* Hf3CoNiSi3 (space group No. 36): r2SCAN+rVV10 electronic density of states near the Fermi level (within about 0.4 eV) 0.559 states/eV per atom, energy relative to the composition-weighted average of Hf3Co2Si3 and Hf3Ni2Si3 in their Cmcm forms 3.236 meV/atom
* alpha-quartz SiO2 (space group P3221): HSE06@PBE calculated bandgap 7.8 eV [expt.: band gap = 9.0 eV (quartz, approximate)]